{"compound": "perovskite cell of 8 BaTiO3 units with 1 of its titanium atoms replaced by tin", "system": "sp. gr. R3m, zero applied stress, pseudo-cubic basis with c ≥ b ≥ a", "method": "PBEsol on r2SCAN+rVV10 geometries", "remark": "this method missed its lab check", "aa component of the electronic dielectric tensor": 5.68, "b-axis optical permittivity": 5.68, "ε^∞_cc": 5.68}
{"compound": "perovskite cell of 4 SrTiO3 units with 1 of its strontium atoms replaced by barium", "system": "(001) film biaxially strained by 0%, Pm structure, pseudo-cubic cell with a ≤ b", "method": "PBEsol on r2SCAN+rVV10 geometries", "remark": "this method missed its lab check; for one orientation of the dopants", "aa component of the electronic dielectric tensor": 6.19, "b-axis optical permittivity": 6.19, "ε^∞_cc": 6.24}